Calculated properties

Within r²SCAN+rVV10, bcc Li (110)/tetragonal Ta5Ge3 (110), coincidence cell 4 is found to have an ideal work of separation of 2.31 J/m², a shortest film–substrate distance of 2.43 Å and a ΔΦ (Li relative to Ta5Ge3) of -1.58 eV.
rock-salt ThSe (100)/cubic TiC (100) was studied in r²SCAN+rVV10, where its ideal work of separation equals 1.81 J/m², its shortest film–substrate distance equals 2.50 Å and its ΔΦ (ThSe relative to TiC) equals -2.01 eV.
cubic ZnSe (110)/tetragonal InGaP2 (100) [zincblende (110)] was studied in r²SCAN+rVV10, where its ideal work of separation equals 1.44 J/m², its shortest film–substrate distance equals 2.32 Å and its dipole-induced potential shift at the interface equals -0.158 eV.
Within r²SCAN+rVV10, I-4 ZnIn2Te4(001) on Pn-3m Cu2O(110), fit 2 is found to have an ideal work of separation of 1.11 J/m², a shortest film–substrate distance of 2.19 Å and a dipole-induced potential shift at the interface of -0.00267 eV.
Within r²SCAN+rVV10, cubic BaSnO3 (110)/cubic InP (110) is found to have an ideal work of separation of 1.31 J/m², a shortest film–substrate distance of 2.18 Å and a dipole-induced potential shift at the interface of -0.898 eV.
tetragonal HfO2 (001)/monoclinic BiVO4 (010) was studied in r²SCAN+rVV10, where its ideal work of separation equals 2.21 J/m², its shortest film–substrate distance equals 2.19 Å and its dipole-induced potential shift at the interface equals 0.0608 eV.
Within r²SCAN+rVV10, rhombohedral RbTmO2 (0001)/cubic SrSe (100) is found to have an ideal work of separation of 0.161 J/m², a shortest film–substrate distance of 3.76 Å and a dipole-induced potential shift at the interface of -0.421 eV.
Within r²SCAN+rVV10, hexagonal ScB2 (0001)/palmierite-type Ba3P2O8 (0001) (remark: this method failed a lab check: work of separation) is found to have an ideal work of separation of 0.448 J/m².